DFT results

SevenNet-l3i5 (machine-learned potential) gives Pb₄SSeTe₂ (R3m, No. 160) a Voigt–Reuss–Hill shear modulus of 21.16 GPa, an E_Hill of 54.47 GPa, an elastic modulus C11 of 68.82 GPa, an elastic modulus C12 of 25.63 GPa, an elastic modulus C13 of 33.68 GPa and an elastic modulus C33 of 60.10 GPa.

MACE-MPA-0 (machine-learned potential) predicts that MoW₂O₉ (Cmmm, No. 65) has a Voigt–Reuss–Hill shear modulus of 94.67 GPa, an E_Hill of 237.0 GPa, a frequency of the highest optical mode at Γ in the computed cell of 926.2 cm-1, a ν_VRH of 0.251, a polycrystalline longitudinal sound velocity of 7.282 km s⁻¹ and a transverse elastic wave velocity in the polycrystal of 4.196 km s⁻¹.

MACE-MPA-0 (machine-learned potential) predicts that Y₂ScAlO₆ (R3̄, No. 148) has a Voigt–Reuss–Hill shear modulus of 75.01 GPa, an E_Hill of 191.6 GPa, an elastic modulus C11 of 312.9 GPa, an elastic modulus C12 of 131.9 GPa, an elastic modulus C13 of 49.55 GPa and an elastic modulus C33 of 235.5 GPa.

PET-OMAD-S (machine-learned potential) predicts that Au₂TlGa₃ (Fmm2, No. 42) has a Voigt–Reuss–Hill shear modulus of 15.81 GPa, an E_Hill of 44.14 GPa, a frequency of the highest optical mode at Γ in the computed cell of 181.1 cm-1, a ν_VRH of 0.396, a polycrystalline longitudinal sound velocity of 2.814 km s⁻¹ and a transverse elastic wave velocity in the polycrystal of 1.166 km s⁻¹.

PET-MAD-S 1.6+D3(BJ) (machine-learned potential) gives AlInGa₆P₄As₄ (P1, No. 1) a Voigt–Reuss–Hill shear modulus of 42.24 GPa, an E_Hill of 105.9 GPa, a frequency of the highest optical mode at Γ in the computed cell of 404.8 cm-1 and an E_mix (ref. InGa₃P₂As₂ and AlGa₃P₂As₂, both Cm) of 1.559 meV atom⁻¹.

PET-OMat-S (machine-learned potential) gives PdNiIn₃ (P3m1, No. 156) a Voigt–Reuss–Hill shear modulus of 38.36 GPa, an E_Hill of 100.6 GPa, an elastic modulus C11 of 127.9 GPa, an elastic modulus C12 of 66.51 GPa, an elastic modulus C13 of 60.16 GPa and an elastic modulus C33 of 174.3 GPa.

PET-OMat-S (machine-learned potential) predicts that Be₂CdZnSe₄ (Cm, No. 8) has a Voigt–Reuss–Hill shear modulus of 31.74 GPa, an E_Hill of 80.85 GPa and a frequency of the highest optical mode at Γ in the computed cell of 501.7 cm-1.

r2SCAN meta-GGA gives vacancy-ordered double perovskite Rb₂SnCl₆ (Fm3̄m, No. 225) a Voigt–Reuss–Hill shear modulus of 7.80 GPa, an E_Hill of 19.78 GPa, an elastic modulus C11 of 21.64 GPa, an elastic modulus C12 of 10.45 GPa, an elastic modulus C44 of 9.75 GPa and a ν_VRH of 0.268.

MACE-MPA-0 (machine-learned potential) predicts that MgCd₂ZnO₄ (P3m1, No. 156) has a Voigt–Reuss–Hill shear modulus of 26.28 GPa, an E_Hill of 72.33 GPa, an elastic modulus C11 of 130.2 GPa, an elastic modulus C12 of 72.67 GPa, an elastic modulus C13 of 76.95 GPa and an elastic modulus C33 of 169.2 GPa.

PET-MAD-S 1.6+D3(BJ) (machine-learned potential) predicts that ScSb₃Se₂Te₄ (Pm, No. 6) has a Voigt–Reuss–Hill shear modulus of 17.55 GPa, an E_Hill of 43.23 GPa and a ν_VRH of 0.232.

PET-MAD-S 1.6+D3(BJ) (machine-learned potential) gives MgZnCl₄ (C2/m, No. 12) a Voigt–Reuss–Hill shear modulus of 14.24 GPa and an E_Hill of 35.93 GPa.

SevenNet-l3i5+D3(BJ) (machine-learned potential) gives Na₃Li₃CdBr₈ (C2/m, No. 12) a Voigt–Reuss–Hill shear modulus of 13.04 GPa, an E_Hill of 33.08 GPa, a frequency of the highest optical mode at Γ in the computed cell of 273.0 cm-1 and an E_mix (ref. Na₆CdBr₈ and Li₆CdBr₈, both Fm3̄m) of 15.03 meV atom⁻¹.

r2SCAN meta-GGA predicts that NbTe₄ (P4/mcc, No. 124) has a Voigt–Reuss–Hill shear modulus of 24.57 GPa, an E_Hill of 60.93 GPa, an elastic modulus C11 of 85.27 GPa, an elastic modulus C12 of 18.34 GPa, an elastic modulus C13 of 12.16 GPa and an elastic modulus C33 of 96.03 GPa.

MACE-MPA-0 (machine-learned potential) predicts that Fe3Co2Ni (Cmmm) (remark: doubtful: it relaxed to a cell whose proportions differ from the given one's by over 8%) has a Voigt–Reuss–Hill shear modulus of 80.03 GPa, an E_Hill of 210.9 GPa, a ν_VRH of 0.318, a polycrystalline longitudinal sound velocity of 6.063 km s⁻¹, a transverse elastic wave velocity in the polycrystal of 3.134 km s⁻¹ and a ΘD (elastic) of 460.3 K.

MACE-MPA-0 (machine-learned potential) gives GeSiO4 (C2221) a Voigt–Reuss–Hill shear modulus of 31.10 GPa and an E_Hill of 57.71 GPa.

PET-OMAD-S+D3(BJ) (machine-learned potential) gives Sn4S3Se5 (Pm) a Voigt–Reuss–Hill shear modulus of 21.94 GPa, an E_Hill of 56.28 GPa and a ν_VRH of 0.282.

PET-OMat-S (machine-learned potential) predicts that In₃SbP₂ (I4̄m2, No. 119) has a Voigt–Reuss–Hill shear modulus of 23.99 GPa, an E_Hill of 61.75 GPa, an elastic modulus C11 of 85.50 GPa, an elastic modulus C12 of 20.74 GPa, an elastic modulus C13 of 38.60 GPa and an elastic modulus C33 of 68.52 GPa.

MACE-MPA-0 (machine-learned potential) gives In₂AlGaAs₃Sb (Pm, No. 6) a Voigt–Reuss–Hill shear modulus of 23.56 GPa, an E_Hill of 61.62 GPa, a frequency of the highest optical mode at Γ in the computed cell of 316.9 cm-1, an E_mix (ref. In₂Ga₂As₃Sb and In₂Al₂As₃Sb, both Amm2) of 0.747 meV atom⁻¹, a ν_VRH of 0.308 and a theoretical Vickers hardness (Hv, empirical model) of 3.558 GPa.

MACE-MPA-0 (machine-learned potential) gives Ba₂OI₂ (Ibam, No. 72) a Voigt–Reuss–Hill shear modulus of 10.29 GPa, an E_Hill of 26.91 GPa and a ν_VRH of 0.307.

MACE-MPA-0 (machine-learned potential) gives HfTi2N3 (P2/m) a Voigt–Reuss–Hill shear modulus of 142.8 GPa, an E_Hill of 361.2 GPa, a frequency of the highest optical mode at Γ in the computed cell of 613.8 cm-1, a ν_VRH of 0.265, a polycrystalline longitudinal sound velocity of 7.269 km s⁻¹ and a transverse elastic wave velocity in the polycrystal of 4.113 km s⁻¹.

rigid-ion Morse (force field) predicts that SnGeSi₂O₈ (P1̄, No. 2) has a Voigt–Reuss–Hill shear modulus of 137.9 GPa, an E_Hill of 354.2 GPa, a frequency of the highest optical mode at Γ in the computed cell of 971.2 cm-1, an E_mix (ref. GeSiO₄ and SnSiO₄, both P21/c) of 11.54 meV atom⁻¹, a ν_VRH of 0.284 and a polycrystalline longitudinal sound velocity of 9.126 km s⁻¹.

PET-MAD-S 1.6 (machine-learned potential) predicts that Ga₅AlN₃As₃ (Pm, No. 6) has a Voigt–Reuss–Hill shear modulus of 56.73 GPa, an E_Hill of 144.5 GPa, a frequency of the highest optical mode at Γ in the computed cell of 538.3 cm-1, a ν_VRH of 0.274, a theoretical Vickers hardness (Hv, empirical model) of 8.565 GPa and a polycrystalline longitudinal sound velocity of 5.786 km s⁻¹.

PET-MAD-S 1.6 (machine-learned potential) predicts that Na2HF (P4/mmm) has a Voigt–Reuss–Hill shear modulus of 28.36 GPa, an E_Hill of 66.69 GPa, an E_mix (ref. NaF and NaH, both Fm3̄m) of -10.49 meV atom⁻¹, a ν_VRH of 0.176, a polycrystalline longitudinal sound velocity of 5.755 km s⁻¹ and a transverse elastic wave velocity in the polycrystal of 3.608 km s⁻¹.

PET-OMAD-S (machine-learned potential) gives Ta₂NbSi₆ (C222, No. 21) a Voigt–Reuss–Hill shear modulus of 124.3 GPa and an E_Hill of 300.9 GPa.